Simulation summary

The band of the rock of CH2 bonded to C and Zn (mixed with the rock of CH3 bonded to C; one mode per cell) at the reacting site after the step ZnEt2 → ZnEt* + Et* on bare Ir(111) (1.0 nm² cell) was studied in rev-vdW-DF2 (remark: such values missed their lab check in r2SCAN+rVV10; the product may have lower forms), where its ω_harm equals 610 cm^-1.
Be on Ga's site next to C on O's site in beta-Ga2O3 [C2/m] (charge +1, at a 4-fold site of Ga, 4-fold site of Ga and a 3-fold site of O, C1 symmetry, local vibrational mode: the highest of 3, mainly a stretch of O-C) was studied in r²SCAN (remark: its lab check passed, but had no case like this), where its harmonic vibrational wavenumber equals 1430 cm^-1, its harmonic LVM frequency (defect carbon as ¹³C instead of ¹²C) equals 1397 cm^-1 and its ¹⁸O-labelled mode wavenumber in the harmonic approximation (label replacing one ¹⁶O at 1.27 Å from the C of the defect) equals 1398 cm^-1.
Within r2SCAN+rVV10, a loss peak (mostly the O-H stretch of weakly hydrogen-bonded OH bonded to Si; the lower in wavenumber of 2 such) in the infrared difference spectrum (after less before, reacting groups only, field normal to the surface, 20 cm-1 line width) of the step O-H* + Hf(MeCp)2Me(OMe) → O-Hf(MeCp)Me(OMe)* + MeCpH on Q³ α-cristobalite SiO2(101) surface (4.9 SiOH nm⁻²) (1.6 nm² supercell) (remark: such values missed their lab check in r2SCAN+rVV10; the product may have lower forms) is found to have an ω_harm of 3697 cm^-1.
The (C_P + C_P) complex in ZB InP (charge +2, Cs symmetry, local vibrational mode: the highest of 5, mainly a stretch of C-C) was studied in r²SCAN, where its harmonic vibrational wavenumber equals 1861 cm^-1, its harmonic vibrational frequency (64-site supercell, single k-point) equals 1875 cm^-1 and its harmonic LVM frequency ω of the doubly ¹³C-labeled defect (both ¹²C replaced) equals 1788 cm^-1.
The (C_As + C_As) complex in cubic BAs [No. 216] (charge 0, Cs symmetry, local vibrational mode: the 3rd highest of 12 found about its light atoms) was studied in HSE06 at r2SCAN's lattice (remark: the structure may be metastable in r2SCAN; further local modes may be missing), where its harmonic vibrational frequency (64-site supercell, single k-point) equals 912 cm^-1.
The band of the Ga-O stretch of OH bonded to Ga (the lower in wavenumber of 2 such; one mode per cell) at the reacting site before the step O-H* + O-ZnEt* → (O)2Zn* + C2H6 (earlier: ZnEt2 binds at O-H and loses Et as C2H6) on amorphous InGaZnO4 with 6.9 OH/nm² (1.2 nm² supercell) was studied in r2SCAN+rVV10 (remark: such values missed their lab check in r2SCAN+rVV10; one small patch, and a learned potential made the glass), where its ω_harm equals 622 cm^-1.
The band of the symmetric Si-C stretch of CH3 bonded to Si (one mode per cell) at the reacting site after the step O-H* + SiMe3(NMe2) → O-SiMe3* + HNMe2 on hydroxylated α-Al2O3(1-102) surface with 4.1 terminal and 4.1 bridging OH groups per nm² (1.2 nm² supercell) was studied in rev-vdW-DF2 (remark: such values missed their lab check in r2SCAN+rVV10; the product may have lower forms), where its ω_harm equals 615 cm^-1.
Within GGA-PBEsol, the band of the antisymmetric Si-N stretch of NH2 bonded to two Si (one mode per cell) at the reacting site after the step N-MoCl4* + NH3 → N-MoCl3(NH2)* + HCl (earlier: MoCl5 binds at N-H and loses Cl as HCl; one surface proton had also moved) on β-Si3N4(0001) surface terminated with 6.0 NH2 and 6.0 NH per nm² (1.5 nm² supercell) (remark: such values missed their lab check in r2SCAN+rVV10; the product may have lower forms; less sure, as it couples to atoms that were held) is found to have an ω_harm of 734 cm^-1.
Within PBEsol at r2SCAN's lattice, Si on Hf's site next to a vacancy of O in HfO2 [Pca21] (charge +2, at a 3-fold site of O, C1 symmetry, local vibrational mode: the highest of 2, mainly a stretch of O-Si) (remark: its lab check passed, but had no case like this; the structure may be metastable in r2SCAN) is found to have a harmonic vibrational wavenumber of 809 cm^-1.
Within rev-vdW-DF2, the band of the antisymmetric Ge-H stretch of GeH3 bonded to Ge (2 modes per cell) at the reacting site after the step Ge2H6(g) → Ge2H5* + H* (at the two atoms of one dimer (bare Si and bare Si)) on (2×1) Si(001) with H termination everywhere else (2.4 nm² supercell) (remark: the product may have lower forms) is found to have an intensity-weighted average harmonic wavenumber of 2073 cm^-1.
The band of the in-plane vibration of H bonded to three Ru (the lower in wavenumber of 2 such; one mode per cell) at the reacting site after the step NMe2* → MeN=CH2* + H* (earlier: NMe2 is adsorbed alone) on clean Ru(0001) surface (1.0 nm² supercell) was studied in r2SCAN+rVV10 (remark: such values missed their lab check in r2SCAN+rVV10; the product may have lower forms), where its ω_harm equals 804 cm^-1 and its harmonic band position after H → D exchange equals 569 cm^-1.
The band of the rock of CH3 bonded to N (mixed with the antisymmetric N-C stretch of CH3 bonded to N; the 3rd highest in wavenumber of 4 such; one mode per cell) at the reacting site after the step SiMe3(NMe2) → SiMe3* + NMe2* on bare h-La2O3(0001) (1.2 nm² supercell) was studied in GGA-PBEsol (remark: such values missed their lab check in r2SCAN+rVV10; the product may have lower forms), where its ω_harm equals 1022 cm^-1.
Within r²SCAN, N on S's site next to N on S's site in 2H-WS2 [P63/mmc] (2H polytype, at the measured lattice, charge 0, Cs symmetry, local vibrational mode: the 2nd highest of 8, shared by the defect's N and N) is found to have a harmonic vibrational wavenumber of 613 cm^-1 and a vibrational frequency in the harmonic approximation with both defect N atoms labeled as ¹⁵N rather than ¹⁴N of 593 cm^-1.
Within r²SCAN, the (v_N + B_Al) complex in wurtzite AlN [No. 186] (charge +3, Cs symmetry, local vibrational mode: the 2nd highest of 2) (remark: may lie within the host's longitudinal optical band) is found to have a harmonic vibrational wavenumber of 952 cm^-1 and a harmonic local-mode frequency with boron-10 substituted for the defect's boron-11 atom of 979 cm^-1.
Within RPBE at r2SCAN's lattice, the (H_i + v_Ti) complex in antiferrodistortive SrTiO3 (charge -3, C1 but nearly Cs symmetry, local vibrational mode: the only one, mainly a stretch of O-H) (remark: the perfect host has unstable modes in r2SCAN) is found to have a harmonic vibrational wavenumber of 3537 cm^-1.
The band of the symmetric C-H stretch of CH3 bonded to Si (2 modes per cell) at the reacting site after the step SiMe3* → SiMe2* + Me* (earlier: SiMe3(NMe2) dissociates at its bond to NMe2) on clean Al(111) surface (1.1 nm² supercell) was studied in GGA-PBEsol (remark: such values missed their lab check in r2SCAN+rVV10; the product may have lower forms), where its intensity-weighted average harmonic wavenumber equals 2918 cm^-1.
Within PBEsol at r2SCAN's lattice, the (Y_Ge + P_Ge) complex in α-quartz GeO2 [No. 152] (charge 0, C1 symmetry, local vibrational mode: the 2nd highest of 9, mainly a stretch of O-P) (remark: its lab check passed, but had no case like this) is found to have a harmonic vibrational wavenumber of 1046 cm^-1.
Within rev-vdW-DF2, the band of the symmetric stretch of H bonded to Mo and Si (mixed with the antisymmetric stretch of H bonded to Mo and Si; 2 modes per cell) at the reacting site after the step SiH3(NiPr2) → SiH3* + NiPr2* on bare Mo(110) (1.1 nm² cell) (remark: such values missed their lab check in r2SCAN+rVV10; the product may have lower forms) is found to have an intensity-weighted average harmonic wavenumber of 1482 cm^-1.
Within PBEsol at r2SCAN's lattice, the (H_i + Si_Ga) complex in 3C-GaP (charge 0, C3v symmetry, local vibrational mode: the 2nd highest of 4, a bend or wag of H across its bond to Si, 2-fold degenerate) is found to have a harmonic vibrational frequency (64-site supercell, single k-point) of 901 cm^-1.
Within r2SCAN+rVV10, a gain peak (mostly the rock of CH3 bonded to C) in the infrared difference spectrum (after less before, reacting groups only, field normal to the surface, 20 cm-1 line width) of the step ZnEt2 → ZnEt* + Et* on bare Rh(111) (1.0 nm² cell) (remark: such values missed their lab check in r2SCAN+rVV10; the product may have lower forms) is found to have an ω_harm of 1134 cm^-1.
The band of the bend of OH bonded to Hf and Zr (mixed with the bend of OH bonded to Hf and two Zr; the highest in wavenumber of 3 such; one mode per cell) at the reacting site after the step O-HfCl3* + H2O → O-HfCl2(OH)* + HCl (earlier: HfCl4 binds at O-H and loses Cl as HCl) on ZrO2(-111) (monoclinic, hydroxylated, 4.5 bridging OH/nm²) (1.3 nm² supercell) was studied in GGA-PBEsol (remark: such values missed their lab check in r2SCAN+rVV10; the product may have lower forms), where its ω_harm equals 844 cm^-1.
The (Al_Zn + Ag_Zn) complex in B4 ZnO (charge +1, C1 symmetry, local vibrational mode: the 2nd highest of 8, mainly a stretch of O-Al) was studied in RPBE at r2SCAN's lattice (remark: its lab check passed, but had no case like this), where its harmonic vibrational wavenumber equals 693 cm^-1.
The (v_As + Be_Ga) complex in zinc-blende GaAs [No. 216] (charge +2, C3v symmetry, local vibrational mode: the 2nd highest of 2) was studied in PBEsol at r2SCAN's lattice, where its harmonic vibrational frequency (64-site supercell, single k-point) equals 302 cm^-1.
The (N_C + C_Si) complex in 4H-SiC (4H polytype, charge 0, Cs symmetry, local vibrational mode: the highest of 3, mostly of atoms other than the defect's C and N, in a phonon gap) was studied in RPBE at r2SCAN's lattice (remark: its lab check passed, but had no case like this), where its harmonic vibrational wavenumber equals 707 cm^-1.